Simulation summary

Compound; Symmetry; Method; Result; measured
tetragonal PtS; -; r²SCAN; "gap slope with pressure 20.8 meV/GPa; calculated gap slope with log volume -2.83 eV; calculated least direct gap slope with log volume -2.83 eV; hydrostatic bulk modulus 136 GPa"; -
Zn3BeS4; #215; r²SCAN; "gap slope with pressure 64.4 meV/GPa; calculated gap slope with log volume -5.34 eV; calculated least direct gap slope with log volume -5.34 eV; hydrostatic bulk modulus 82.9 GPa"; -
Ag3ScF6; #182; r²SCAN; "gap slope with pressure -19.5 meV/GPa; calculated gap slope with log volume 0.92 eV; hydrostatic bulk modulus 47.2 GPa"; -
wurtzite-stannite Cu2HgSiSe4; -; r²SCAN; "gap slope with pressure 46.3 meV/GPa; calculated gap slope with log volume -3.03 eV; calculated least direct gap slope with log volume -3.03 eV; hydrostatic bulk modulus 65.4 GPa"; -
BiVO4; #63; r²SCAN; "gap slope with pressure -39.4 meV/GPa; calculated gap slope with log volume 1.98 eV; calculated least direct gap slope with log volume 3.26 eV; hydrostatic bulk modulus 50.2 GPa"; BiVO4 (C2/c): bulk modulus = 150 GPa
Na2Mg2RuH8; Pbam; r²SCAN; "gap slope with pressure 47.7 meV/GPa; calculated gap slope with log volume -2.05 eV; calculated least direct gap slope with log volume -3.09 eV; hydrostatic bulk modulus 43.1 GPa"; -
Cu4PbP10; #160; r²SCAN; "gap slope with pressure -34.9 meV/GPa; calculated gap slope with log volume 2.74 eV; calculated least direct gap slope with log volume 1.65 eV; hydrostatic bulk modulus 78.3 GPa"; -
K4Mn3F12; #141; r2SCAN+U; "gap slope with pressure -33.3 meV/GPa; calculated gap slope with log volume 1.39 eV; calculated least direct gap slope with log volume 1.29 eV; log moment slope with log volume 0.06; hydrostatic bulk modulus 41.8 GPa"; -
NaLa2IrO6; P21/c; r²SCAN; "gap slope with pressure -1.4 meV/GPa; calculated gap slope with log volume 0.16 eV; calculated least direct gap slope with log volume 0.40 eV; log moment slope with log volume 0.17; hydrostatic bulk modulus 114 GPa"; -
Ag2HgSnSe2S2; #5; r2SCAN+rVV10; "gap slope with pressure 134 meV/GPa; calculated gap slope with log volume -5.69 eV; calculated least direct gap slope with log volume -5.69 eV; hydrostatic bulk modulus 42.3 GPa"; -
Ag3SbS4; #31; r²SCAN; "gap slope with pressure 6.2 meV/GPa; calculated gap slope with log volume -0.31 eV; calculated least direct gap slope with log volume -0.31 eV; hydrostatic bulk modulus 50.4 GPa"; -
Ca2H3Br; P-3m1; r²SCAN; "gap slope with pressure 16.0 meV/GPa; calculated gap slope with log volume -0.71 eV; hydrostatic bulk modulus 44.6 GPa"; -
BiInV2O8; #164; r²SCAN; "gap slope with pressure 9.1 meV/GPa; calculated gap slope with log volume -0.95 eV; calculated least direct gap slope with log volume -0.37 eV; hydrostatic bulk modulus 105 GPa"; -
K2Pt(CN)4Br2; #14; r²SCAN; "gap slope with pressure -67.2 meV/GPa; calculated gap slope with log volume 0.91 eV; calculated least direct gap slope with log volume 0.90 eV; hydrostatic bulk modulus 13.5 GPa"; -
Ba2SnS4; #14; r2SCAN+rVV10; "gap slope with pressure 21.3 meV/GPa; calculated gap slope with log volume -0.81 eV; calculated least direct gap slope with log volume -0.81 eV; hydrostatic bulk modulus 38.2 GPa"; -
HgCdSe2; Pmn21; r2SCAN+rVV10; "gap slope with pressure 31.6 meV/GPa; calculated gap slope with log volume -1.70 eV; calculated least direct gap slope with log volume -1.70 eV; hydrostatic bulk modulus 53.7 GPa"; -